DFT results

- SnPb2Cl6 (space group No. 136): r2SCAN+rVV10 hole mass (in the ab plane) 1.7 m_e, hole mass (along c) 3.1 m_e